At the HSE06 on r²SCAN geometries level, a Zn atom (bonded to 4 O; 3.84 Å from the defect) at interstitial H (charge +1; as a hydroxyl; nearest metals Zn at 2.4 Å, Zn at 2.5 Å, Zn at 2.6 Å, In at 2.7 Å and Zn at 2.9 Å) in amorphous form of InGaZnO4 (remark: such values missed their lab check; a learned potential made the glass; includes a lasting rearrangement of the glass) shows a ⁶⁷Zn quadrupole coupling constant (C_Q) of -28.0 MHz.